BaSrF2Cl2 in Imma, +1.5% uniaxial strain along [001]
functional: HSE06@PBE
calculated bandgap energy: 7.08 eV

ReHfS₂Se₂ in #187
functional: LDA
calculated bandgap energy: 0.00 eV

AlRuLa₂O₆ in #148
functional: r2SCAN
calculated bandgap energy: 0.00 eV

AlGa₃Sb₄ in #1, Cm order with 42% unlike pairs
functional: AM05
calculated bandgap energy: 0.23 eV

normal spinel Mg2TiO4 in Fd-3m
functional: HSE06
calculated bandgap energy: 6.33 eV

V₂AgLiCs₄O₈ in #8, +3% uniaxial strain along [100]
functional: PBEsol
calculated bandgap energy: 3.03 eV

GeSi₂O₆ in #21, +1.6% biaxial strain in the (001) plane, other dimensions held
functional: HSE06@PBE
calculated bandgap energy: 6.40 eV

Mg₄GeSiO₈ in #156
functional: PBE0@PBE
calculated bandgap energy: 6.58 eV

Ga3AlB2N6 in Cm
functional: HSE06@PBE
calculated bandgap energy: 4.22 eV

VWP2Cl2 in P-6m2
functional: PBEsol
calculated bandgap energy: 0.00 eV

Ni₆ZrHf in #187, -1.5% biaxial strain in the (10-10) plane
functional: PW91
calculated bandgap energy: 0.00 eV

TaAs in #109, -2.25% biaxial strain in the (001) plane
functional: LDA
calculated bandgap energy: 0.00 eV

Hf₄ZrN₅ in #87
functional: optB88-vdW
calculated bandgap energy: 0.00 eV

ScRuP in P-62m, +1% biaxial strain in the (0001) plane
functional: PBE
calculated bandgap energy: 0.00 eV

La2Ru3Pt3B4 in P6/mmm, -3% biaxial strain in the (10-10) plane
functional: optB88-vdW
calculated bandgap energy: 0.00 eV

Nb₃TaC₂N₂ in #6
functional: PBE
calculated bandgap energy: 0.00 eV